I4̄2d AgGaS₂ (101)/I4̄2d CuInS₂ (101) heterostructure by r²SCAN+rVV10 with dielectric-dependent hybrid r²SCAN band edges (remark: not checked against measurements) -> valence offset (film less substrate) -0.84 eV, conduction offset (film less substrate) 0.66 eV
Pn3̄m SiC₂N₄ (110)/I4̄2d ZnSnP₂ (110) stack by r²SCAN+rVV10 -> work of separation 0.39 J/m², shortest distance across 1.71 Å, interface dipole 0.84 eV